C8H4Cl2N2 [#15], 1 GPa by r2SCAN+D3(BJ)-ATM → electron effective mass 3.28 mₑ
Al2GeSe [#122] by r2SCAN+D3(BJ) → electron effective mass 0.33 mₑ
ordered La2S0.5Se2.5 [#71] by EV93 → electron effective mass 0.58 mₑ
gadolinium orthoarsenate [#88] by DFT-HSE06 → electron effective mass 0.45 mₑ
ordered CuIn0.25Ga0.25Al0.5S2 [#38], +2% [100] uniaxial strain by GLLB-SC → electron effective mass 0.23 mₑ
MgSbTe2Br [#12] by GLLB-SC → electron effective mass 0.29 mₑ
CaMgLa2O5 [Immm] by DFT-r2SCAN (remark: doubtful) → electron effective mass 1.19 mₑ
ordered Mg0.25Zn0.75HfN2 [#5] by DFT-PBEsol → electron effective mass 0.63 mₑ
C6Cl6 [P21/c] by HSE06+D3(BJ) → electron effective mass 2.40 mₑ
ordered Ba0.5Sr0.5ZrO3 [#38] by SCAN → electron effective mass 0.52 mₑ
C2N2S3 [Pnma] by r2SCAN+D3(BJ) → electron effective mass 0.81 mₑ
LiAg2Cl3 [Cmcm] by MN15-L → electron effective mass 0.36 mₑ
hexabromodisilane [#148], lattice parameters set to SiI3 values by vdW-DF2 → electron effective mass 1.51 mₑ
C3HClTe3 [P21/c] by DFT (LDA) → electron effective mass 1.23 mₑ
Bi4P2Se3 [P-3m1] by r2SCAN+D3(BJ) → electron effective mass 0.13 mₑ
AlInScN3 [#156] by DFT (LDA) → electron effective mass 0.26 mₑ